Calculated properties

We ran hybrid DFT (HSE06) on a pair made of Mg replacing Hf and a Cu interstitial in m-HfO2 (most stable configuration of each charge state) (remark: not checked against measurements) and found that its min eig(Pij), elastic dipole tensor, q = +1, EF − E_VBM = 0 (positive for expansion) is 1.0 eV, its intermediate principal component of the defect elastic dipole in charge state +1, Fermi energy at the valence-band maximum, positive for a defect that expands the host is 4.0 eV and its maximum eigenvalue of the elastic dipole tensor Pij for q = +1 and EF = E_VBM (positive = expansive) is 9.3 eV.

We ran hybrid DFT (HSE06) on Pd replacing Si in 4H-SiC (most stable configuration of each charge state) (remark: not checked against measurements) and found that its lowest principal elastic dipole moment at charge 0 (positive sign: defect expands the lattice) is 3.7 eV, its second-largest principal component of the elastic dipole tensor for charge state 0 (positive if the defect expands the lattice) is 11.4 eV and its maximum eigenvalue of the elastic dipole tensor Pij for q = 0 (positive = expansive) is 12.0 eV.

When a pair made of substitutional Ga and substitutional Zn in c-Si (most stable configuration of each charge state) is calculated with DFT (r2SCAN), the min eig(Pij), elastic dipole tensor, q = -1, EF − E_VBM = 0 (positive for expansion) is -4.7 eV, the intermediate principal component of the defect elastic dipole in charge state -1, Fermi energy at the valence-band maximum, positive for a defect that expands the host is 8.2 eV and the maximum eigenvalue of the elastic dipole tensor Pij for q = -1 and EF = E_VBM (positive = expansive) is 8.2 eV.